DFT results

1. YSc2BN4 (space group I4/mmm): DFT-PBEsol C33 669.8 GPa, C44 72.94 GPa, isotropic Poisson ratio (VRH) 0.262, polycrystalline longitudinal elastic wave velocity vl 8.081 km s⁻¹, aggregate shear-wave velocity VS 4.587 km s⁻¹, Debye temperature derived from elastic moduli 677.2 K
2. Sr2ZrRuO6 (space group I4/m), +3% biaxial strain in the (001) plane: DFT-PBEsol mean atomic volume 13.4 Å³ per atom
3. Ta5MoC3N3 (space group P3m1), -1% uniaxial strain along [11-20]: DFT-PBEsol a-axis length 2.979 Å, c lattice constant 16.44 Å, crystal density 14.27 g/cm3, mean distance to the closest neighbouring atom 2.176 Å, minimum first-shell distance around Ta 2.167 Å, first-shell Ta bond distance (max.) 2.245 Å
4. Mn2CoNi (space group Pmmm): PW91 (remark: not the ground state) D(E) averaged from about 0.2 eV below to about 0.2 eV above EF 1.284 states/eV per atom, spin polarization around the Fermi energy 46.44 %, maximum site-projected spin moment 1.204 μ_B